[ωB97M-V//ωB97X-D3(BJ)] gaseous Mg(NEtMe)(OH), name: (ethylmethylamido)(hydroxo)magnesium: N 2p share of the orbital emptied by vertical ionization = 76 %, H 1s share of the orbital emptied by vertical ionization = 19 %, root-mean-square radius of the orbital emptied by vertical ionization = 1.5 Å
[ωB97M-V//ωB97X-D3(BJ)] gaseous Hf(NEt2)4, name: tetrakis(diethylamido)hafnium: N 2p share of the orbital emptied by vertical ionization = 74 %, H 1s share of the orbital emptied by vertical ionization = 12 %, C 2p share of the orbital emptied by vertical ionization = 7 %, root-mean-square radius of the orbital emptied by vertical ionization = 2.0 Å
[ωB97M-V//ωB97X-D3(BJ)] gaseous NbO(NH2)3, name: triamidooxoniobium (remark: a structure keeps a stray imaginary mode): N 2p share of the orbital emptied by vertical ionization = 100 %, root-mean-square radius of the orbital emptied by vertical ionization = 2.1 Å